First-principles data

| compound | symmetry | case | functional | remark | result |
|---|---|---|---|---|---|
| NaRhTe2 | R-3m | - | DFT-LDA | without LO-TO splitting | maximum zone-center phonon frequency (no LO-TO splitting) 212 cm⁻¹ |
| NbB4 | P63/mmc | - | HSE06 hybrid DFT | - | average DOS within approximately ±0.2 eV of the Fermi level 0.203 states/eV per atom |
| In₂BiSbTe₆ | Cm, monoclinic | - | r²SCAN+D3(BJ) | - | lowest ω_opt(Γ) (< 0 if imaginary) 36.03 cm⁻¹ |
| Al₄ZnAs₄S | R3m, rhombohedral | +2.4% biaxial strain in the (0001) plane, other dimensions held | DFT (PBEsol) | doubtful | ε∞ (isotropic average) 9.117; direction-averaged n(0) 3.019 |